First-principles data

Q: What does r2SCAN give for BaInIO6 (space group No. 149)?
A: The mean on site force constant (Ba) is 85 N/m, the mean on site force constant (In) is 287 N/m, the mean on site force constant (I) is 857 N/m and the mean on site force constant (O) is 218 N/m.

Task: estimate the r2SCAN result for Nb2RuPtSn2 (space group No. 122).
Answer: mean on site force constant (Nb) 202 N/m, mean on site force constant (Ru) 245 N/m, mean on site force constant (Pt) 220 N/m and mean on site force constant (Sn) 187 N/m

Q: What does r2SCAN give for Bi6O8S (space group R-3)?
A: The mean on site force constant (Bi) is 205 N/m, the mean on site force constant (O) is 152 N/m and the mean on site force constant (S) is 58 N/m.

Task: estimate the r2SCAN+rVV10 result for CuPtS4 (space group No. 15).
Answer: mean on site force constant (Cu) 113 N/m, mean on site force constant (Pt) 252 N/m and mean on site force constant (S) 181 N/m

Task: estimate the r2SCAN+U result for CrHfNbO6 (space group No. 102).
Answer: mean on site force constant (Cr) 321 N/m, mean on site force constant (Hf) 335 N/m, mean on site force constant (Nb) 416 N/m and mean on site force constant (O) 220 N/m

Task: estimate the r2SCAN+rVV10 result for Sr3P4 (space group No. 43).
Answer: mean on site force constant (Sr) 82 N/m and mean on site force constant (P) 119 N/m

Task: estimate the r2SCAN+rVV10 result for AgScP2Se6 (space group P-31c).
Answer: mean on site force constant (Ag) 14 N/m, mean on site force constant (Sc) 129 N/m, mean on site force constant (P) 293 N/m and mean on site force constant (Se) 122 N/m

Q: What does r2SCAN+U+rVV10 give for C4H6CoO6 (space group P21/c)?
A: The mean on site force constant (Co) is 210 N/m, the mean on site force constant (H) is 230 N/m, the mean on site force constant (C) is 842 N/m and the mean on site force constant (O) is 451 N/m.